Simulation summary

HSE06-D3(BJ)//r²SCAN+rVV10 predicts that the reaction Zn(C2H5)2(g) + NH2* → NH(ZnC2H5)* + C2H6(g) (exchange with a surface group; the two bonds swap partners) at a surface Al atom on otherwise clean AlN(10-10) (with H bonded to a neighboring N, cell area 1.23 nm²) (remark: not checked against measurements) has a final-state energy with the by-product desorbed, referenced to the isolated reactants of -1.92 eV, a reaction energy from isolated reactants to adsorbed products (before desorption) of -2.47 eV and a desorption energy of the gas-phase product of 0.55 eV.
optB88-vdW//rev-vdW-DF2 gives the reaction CHCCC* → CCCC* + H* on Al/Ru-terminated RuAl(110) (remark: not checked against measurements) a reaction energy for separately adsorbed reactants and products of -0.04 eV.
r²SCAN on r²SCAN+rVV10 geometries gives the reaction Si-O + H2O → Si-OH + H-O of one molecule with one Si-O bond in TiSi2O6 in non-crystalline form (for one representative 1.61 Å Si–O bond, attacked Si coordinated by 4 O, leaving O by 2 Si, Si–O–Si angle 134°) (remark: the same calculation in r2SCAN+rVV10 missed its lab check on reaction energies; a learned potential made the glass; other bonds change too; the search is unsure in glasses with a metal; the attacked bond doesn't fully break; counted from a lower form of the glass) an E(product) − E(empty glass) − E(free molecule) of 0.50 eV.
RPBE//r²SCAN+rVV10 predicts that the reaction MoF6 → MoF5* + F* (dissociative adsorption) on Ta(110) clean surface (1.23 nm² slab cell) (remark: not checked against measurements; other bonds change too; the path was followed in a higher electronic state) has an energy of the product relative to the separated reactants of -2.43 eV.
r²SCAN+rVV10//rev-vdW-DF2 predicts that Si(CH3)2* → SiCH3* + CH3* on the Al/Cu-terminated θ-CuAl2(101) surface (remark: not checked against measurements) has a reaction energy for separately adsorbed reactants and products of 0.17 eV.
r²SCAN+rVV10 gives the reaction Si-Si + H2S → Si-SH + H-Si of one molecule with one Si-Si bond in amorphous Si40C44H60 (SiC:H, [H] = 42 at.%) (lowest value found among bonds of this type) (remark: this method missed its lab check on reaction energies; the glass is a bond-switching model) an E(product) − E(empty glass) − E(free molecule) of -0.03 eV.
RPBE//rev-vdW-DF2 gives the reaction NH* + O* → OH* + N* on Al-terminated NiAl(100) (remark: not checked against measurements) a reaction energy for separately adsorbed reactants and products of 0.26 eV.
rev-vdW-DF2 gives the surface reaction ZrI4* + AlI2* → AlI3* + ZrI3* on Al-terminated D0_23-ZrAl3(110) (remark: this method puts whole depositions too far uphill) a reaction energy for separately adsorbed reactants and products of 0.35 eV.